Formula; Symmetry; System; Functional; Remark; Result
Al₂TeSe; No. 160; sheet, 1-layer slab; HSE06@PBE; doubtful; ionization potential 5.73 eV
HfZrCN; No. 160; P_C defect, on 1 of 7 sublattice sites; r²SCAN; -; average DOS within approximately ±0.4 eV of the Fermi level 0.234 states/eV per atom
Cd₉TeSe₈; No. 8; near pair; GGA-PBEsol; doubtful: it includes the strain energy of another functional's geometry; E_int of the pair (< 0 for attraction) 0.006 eV
Al₃InAsSb₃; No. 160; -; GGA-PBEsol; -; "Vickers hardness (empirical model) 4.266 GPa; longitudinal sound speed in the polycrystalline material 4.476 km/s; shear sound speed (polycrystalline) 2.479 km/s; Debye temperature from elastic wave velocities 268.5 K"
barium zirconium titanium oxide Ba₂ZrTiO₆; No. 225; Zrᵢ⁰ defect, cell size N_atoms = 30; LDA+U; -; largest local magnetic moment (spin contribution) 0.003 μ_B
La10Sn6ICl; P-31m; -; DFT-LDA; -; average DOS within approximately ±0.4 eV of the Fermi level 0.873 states/eV per atom
palladium tantalum selenide PdTa₂Se₅; No. 63; sheet, 2L; PBE+D3(BJ); -; WF 5.02 eV
Mn2SiGe; P21; (100) surface, 4.6 Å film; r²SCAN; doubtful: it includes the strain energy of another functional's geometry; E_surf 1.24 J m⁻²